Simulation summary

With r2SCAN+rVV10, we obtain for the (001) surface plane of barium iridium oxide (Ba₈IrO₂) in C2/m (outermost layer O, subsurface Ba) an outer atoms move out from slab middle (O) of -0.69 Å.
Calculations on the (001) surface plane of lithium praseodymium germanide (LiPrGe₂) in Pnma (outermost layer Ge, subsurface Li) with r2SCAN yield an outer atoms move out from slab middle (Ge) of 0.12 Å.
Calculations on the (10-10) surface of Tb6FeSb2 in P-62m (ending in Tb over Sb) with r2SCAN+rVV10 yield an outer atoms move out from slab middle (Tb) of -0.19 Å.
With r2SCAN+rVV10, we obtain for the (101) surface of anti-Ruddlesden-Popper Ca4Sb2O in I4/mmm (ending in half a plane of CaO over Ca) an outer atoms move out from slab middle (Ca) of -0.03 Å and an outer atoms move out from slab middle (O) of -0.21 Å.
Calculations on the (0001) surface plane of potassium gold phosphide (K₅AuP₂) in P6₃/mmc (outermost layer K, subsurface P) with r2SCAN+rVV10 yield an outer atoms move out from slab middle (K) of -0.06 Å.
Calculations on the (0001) surface of hexagonal MnPtGa in P63/mmc (ending in half a plane of Mn over PtGa) with r2SCAN yield an outer atoms move out from slab middle (Mn) of -0.28 Å.
With r2SCAN, we obtain for the (100) surface plane of calcium indium phosphide (Ca₃In₂P₄) in Pnnm (outermost layer half a layer of Ca, subsurface In) an outer atoms move out from slab middle (Ca) of -0.28 Å.
Calculations on the (112) surface plane of Mn-Ni-Ga-Al compound Mn₂Ni₄GaAl in P4/mmm (outermost layer Mn₂Ni₄GaAl, subsurface Mn₂Ni₄GaAl) with r2SCAN yield an outer atoms move out from slab middle (Ni) of -0.13 Å, an outer atoms move out from slab middle (Mn) of 0.10 Å, an outer atoms move out from slab middle (Ga) of 0.09 Å and an outer atoms move out from slab middle (Al) of 0.04 Å.
With r2SCAN, we obtain for the (001) surface plane of Pt-Sn compound PtSn₄ in Ccce (outermost layer 2 Sn, subsurface Pt) an outer atoms move out from slab middle (Sn) of -0.05 Å.
Calculations on the (101̄1) surface plane of barium silver fluoride (BaAg₆F₁₂) in R3̄m (outermost layer half a layer of BaF₂, subsurface F) with r2SCAN yield an outer atoms move out from slab middle (F) of -0.11 Å and an outer atoms move out from slab middle (Ba) of -0.43 Å.
Calculations on the (112) surface of Ag6CrSiO8 in I41/amd (ending in Ag over AgO2) with r2SCAN yield an outer atoms move out from slab middle (Ag) of -0.54 Å.
With r2SCAN, we obtain for TiSmO₃Cl (010) in C2/m (outermost layer TiSmO3Cl, subsurface TiSmO3Cl) an outer atoms move out from slab middle (Cl) of 0.20 Å, an outer atoms move out from slab middle (Sm) of -0.07 Å and an outer atoms move out from slab middle (Ti) of -0.22 Å.
Calculations on Chevrel-phase Mo₆HgS₈ (112̄0) (outermost layer S, subsurface MoS) with r2SCAN yield an outer atoms move out from slab middle (S) of 0.08 Å.
Calculations on Bi₆TeO₁₂ (145̄0) in R3̄ (outermost layer 2 Bi (out of Bi₆TeO₄), subsurface 2 O, 2 O, Bi₄TeO₄ (out of Bi₆TeO₄) and 2 O) with r2SCAN yield an outer atoms move out from slab middle (Bi) of -0.15 Å.
Calculations on CdCu₂SiTe₂S₂ (001) in C2 (outermost layer half a layer of Cd, subsurface Te) with r2SCAN yield an outer atoms move out from slab middle (Cd) of -0.98 Å.
Calculations on Ca₂PN₃ (001) in Cmce (outermost layer N, subsurface Ca) with r2SCAN yield an outer atoms move out from slab middle (N) of -0.02 Å.
Calculations on the (101) surface of BaZn2Sb2 in Pnma (ending in Zn (out of BaZn) over Ba (out of BaZn) and Sb) with r2SCAN+rVV10 yield an outer atoms move out from slab middle (Zn) of -1.36 Å.
Calculations on the (001) surface plane of strontium germanide (Sr₅Ge₃) in I4/mcm (outermost layer half a layer of Ge, subsurface 2 Sr) with r2SCAN yield an outer atoms move out from slab middle (Ge) of -0.74 Å.
Calculations on the (100) surface plane of magnesium indium bromide (MgInBr₃) in Pnma (outermost layer In, subsurface Br, Br, Mg, In, Br, Br and Mg) with r2SCAN+rVV10 yield an outer atoms move out from slab middle (In) of -0.21 Å.
Calculations on the (001) surface of Sr3Fe2O8 in C2/m (ending in Sr over 2 O) with r2SCAN yield an outer atoms move out from slab middle (Sr) of -0.14 Å.
With r2SCAN, we obtain for the (101) surface of NaYGeO4 in Pnma (ending in half a plane of Na over 3 O) an outer atoms move out from slab middle (Na) of -0.30 Å.
Calculations on the (101̄0) surface plane of Zr-Al-Sn compound Zr₅AlSn₃ in P6₃/mcm (outermost layer Sn, subsurface Zr) with r2SCAN yield an outer atoms move out from slab middle (Sn) of 0.01 Å.
With r2SCAN, we obtain for the (101) surface plane of scandium tantalum germanide (ScTaGe) in P4/nmm (outermost layer Ge, subsurface Ta) an outer atoms move out from slab middle (Ge) of -0.09 Å.
Calculations on the (001) surface plane of barium tungsten oxide (Ba₂W₃O₁₀) in C2/m (outermost layer half a layer of O, subsurface WO₂) with r2SCAN+U yield an outer atoms move out from slab middle (O) of 0.13 Å.